When Sr2AgAuO4 [No. 12] is calculated with DFT-r2SCAN, the energy of formation is -1.70 eV/atom.
We ran rVV10 on V2CSe2 [No. 166] and found that its energy of formation is -0.60 eV/atom.
When Li7TaO6 [No. 146] ((0001) biaxial strain, ε = -1.2%) is calculated with DFT-r2SCAN, the static permittivity is 12.0.
When Rh2CoSb [I4/mmm] is calculated with DFT (LDA), the volume is 14.0 Å³/atom.
When WPd3 [No. 139] (-1% [110] uniaxial strain) is calculated with EAM (force field), the energy relative to the unstrained cell is 0.556 meV/atom and the uniaxial stress, positive in tension is -1.149 GPa.
When BaSr2Ca2O5 [No. 12] is calculated with r2SCAN+D3(BJ), the calculated band gap is 3.46 eV.
When IrIn2 [No. 225] is calculated with DFT-PBEsol, the lowest optical phonon at the zone centre (negative if imaginary) is 146.4 cm⁻¹, the electron-phonon coupling constant λ is 0.329 and the electrons' mean free path at 300 K is 14.33 nm.
When Mo2Ru [No. 227] is calculated with DFT-HSE06, the energy of formation is 0.37 eV/atom.